EuMo₂Ge₂N in P4/mmm, no. 123 by r²SCAN -> calculated density 8.46 g/cc, energy relative to the most stable decomposition products 4 meV atom⁻¹, cohesive energy (E_coh) 4.88 eV/atom, N(E_F) 0.64 per eV per atom
MgGa₂S₄ in I4̄, no. 82 by r2SCAN+rVV10 -> calculated density 3.17 g/cc, energy relative to the most stable decomposition products 13 meV atom⁻¹, cohesive energy (E_coh) 3.96 eV/atom
Li5InCl8 in Cmmm by r²SCAN -> calculated density 2.58 g/cc, energy relative to the most stable decomposition products 0 meV atom⁻¹, cohesive energy (E_coh) 3.35 eV/atom
Lu₄CoGe₈ in Pmm2, no. 25 by r²SCAN -> calculated density 9.00 g/cc, energy relative to the most stable decomposition products 21 meV atom⁻¹, cohesive energy (E_coh) 4.65 eV/atom, N(E_F) 0.37 per eV per atom
Y₂Si₃O₉ in P6₃/mcm, no. 193 by r2SCAN+rVV10 -> calculated density 3.64 g/cc, energy relative to the most stable decomposition products 51 meV atom⁻¹, cohesive energy (E_coh) 6.86 eV/atom
Zr2AuBe2 in P4/mbm by r²SCAN -> calculated density 8.43 g/cc, energy relative to the most stable decomposition products -57 meV atom⁻¹, cohesive energy (E_coh) 4.91 eV/atom, N(E_F) 0.50 per eV per atom
LiCu₄Se₄ in P3̄m1, no. 164, no spin by r²SCAN -> calculated density 5.79 g/cc, cohesive energy (E_coh) 3.41 eV/atom, N(E_F) 0.27 per eV per atom
Gd2Fe2I in P63/mmc by PBEsol -> calculated density 8.19 g/cc, energy relative to the most stable decomposition products -79 meV atom⁻¹, N(E_F) 0.38 per eV per atom